Calculated properties

According to r2SCAN, a sheet of SnSi3H has an E_vac − E_CBM of 3.68 eV.
According to PBE0@PBE, the (100) surface of Ga2Al3As5 (Imm2) (4.1 Å film) (remark: doubtful: the k-points may have missed a band edge, or a crossing of bands) has an E_vac − E_CBM of 3.11 eV.
At the r2SCAN level, α-lead fluoride(010) (Pnma, #62) (7.7 Å film) shows an E_vac − E_CBM of 1.97 eV.
Experiment gives ZnO (wurtzite, P63mc) an electron affinity of 4.57 eV (298 K). According to r2SCAN, BCT-zinc oxide(110) (9.8 Å film) has an E_vac − E_CBM of 4.47 eV.
According to PBE, a sheet of BAs (Fmm2) (2 layers) (remark: doubtful: the cell's symmetry or starting geometry may have kept it from a lower structure) has an E_vac − E_CBM of 4.30 eV.
According to r²SCAN+D4, Al2PAs(11-20) (R3m, #160) (7.9 Å film) has an E_vac − E_CBM of 4.29 eV.
According to PBEsol, the (100) surface of MgCdF4 (Cmmm) (10.4 Å film) has an E_vac − E_CBM of 4.95 eV.
According to PBEsol, MgZnO2(11-20) (R-3m, #166) (4.5 Å film) has an E_vac − E_CBM of 4.07 eV.
At the PBE+D3(BJ) level, a nanosheet of arsenic telluride (C2/m, #12) (2 layers) shows an E_vac − E_CBM of 4.17 eV.
According to LDA, a sheet of Pd3P2S8 (P-3m1) (3 layers) has an E_vac − E_CBM of 4.80 eV.
Experimentally, HfO2 (phase not stated) has an electron affinity of 2.7 eV. According to LDA, the (001) surface of monoclinic HfO2 (P21/c) (10.5 Å film) has an E_vac − E_CBM of 3.31 eV.
According to revPBE, γ-copper(I) bromide(110) (8.1 Å film) has an E_vac − E_CBM of 2.84 eV.
According to optB86b-vdW, beta-gallium(III) selenide(010) (17.5 Å film) has an E_vac − E_CBM of 4.23 eV.
According to PBEsol, Sn2Sb2Te5(010) (Cm, #8) (12.4 Å film) has an E_vac − E_CBM of 4.08 eV.
At the PBE+D3(BJ) level, a nanosheet of W2SSe3 (P21/m, #11) (2 layers) shows an E_vac − E_CBM of 3.92 eV.
According to r²SCAN+rVV10, rubidium fluorosulfite(001) (P21/m, #11) (20.4 Å film) has an E_vac − E_CBM of 2.12 eV.